- CoI3 [R-3]: r2SCAN+rVV10 lowest ω_opt(Γ) (< 0 if imaginary) 62.78 cm^-1
- Al2 N3 Sc1 [P-6m2]: PBEsol calculated direct band gap 2.458 eV
- Mo2 Pb3 Sb1 [Fmm2]: PET-OMat-S (machine-learned potential) lowest ω_opt(Γ) (< 0 if imaginary) 36.88 cm^-1
- Cr1 Hf2 N3 [Immm], +1.5% biaxial strain in (001), no Poisson relaxation: r2SCAN+rVV10 mean density of states in a window of roughly ±0.2 eV centred on E_F 0.252 states/eV per atom, spin polarization near the Fermi level -6.02 %, largest on-site spin moment 2.772 μB
- K2 Mg1 Te2 [Ibam]: WC calculated band-gap energy 2.13 eV
- Au1 In2 Sn1 [I-4m2]: HSE06 calculated band-gap energy 0.00 eV
- C1 Ge3 Pb2 Zr2 [Pmm2]: MS2 mean density of states in a window of roughly ±0.2 eV centred on E_F 0.557 states/eV per atom
- AgHgAlTe3 [Cm]: r2SCAN (remark: doubtful) hole eff. mass (directional harmonic avg.) 0.179 m_e
- Ag3 F7 Si1 [Cm], +4.5% biaxial strain in (100), no Poisson relaxation: DD-r2SCANH+SOC calculated direct band gap 5.584 eV
- CdAl4Sb4S [R3m]: HSE06 calculated band-gap energy 1.35 eV
- CeScSi [I4/mmm], -3% biaxial strain in the (001) plane, other dimensions held: PBEsol (remark: without LO-TO splitting) top zone-centre optical mode 300 cm^-1
- rock salt radium selenide [Fm-3m]: r2SCAN (remark: without LO-TO splitting) top zone-centre optical mode 94 cm^-1
- Pb4 S2 Se1 Te1 [P4mm], +4.5% [100] uniaxial strain, lateral dimensions fixed: MS-PBEl strain energy E_s 13.21 meV/atom, σ (uniaxial, tension positive) 3.050 GPa
- C11b molybdenum digermanide, +1.5% [001]/[100] shear strain: HSE06 mean density of states in a window of roughly ±0.2 eV centred on E_F 0.072 states/eV per atom, strain energy E_s 1.864 meV/atom, τ 2.683 GPa
- Mg2Zr2Au2AgZn [P-4m2]: mBEEF mean density of states in a window of roughly ±0.2 eV centred on E_F 0.273 states/eV per atom
- Ag2PbBr4 [C2/m], +0.75% biaxial strain in the (010) plane: PBEsol a 13.52 Å, cell length b 4.451 Å, lattice parameter c 7.519 Å, crystallographic density D_x 5.627 g/cm^3, average nearest-neighbor distance ⟨d_NN⟩ 2.659 Å, shortest Pb–X distance (X in the first shell) 3.012 Å